Calculated properties

crystal & symmetry & case & method & remark & minimum B-P bond length at the B core [Å] & d$_{max}$(B–P) at the B core [Å] & shortest B-B bond length at the B core [Å] & largest B–B bond distance at the B core [Å] \\
\hline
BP & No. 216 & vacancy-type Frank partial dislocation, Burgers vector 1/3⟨111⟩, line along ⟨110⟩, fault plane (111), core structure: 5/7 ring, with every atom fourfold, dipole array with cores 13 Å apart & r2SCAN & not checked against measurements; the cell has little or no gap, so it may not be converged & 1.85 & 2.19 & 1.83 & 1.90 \\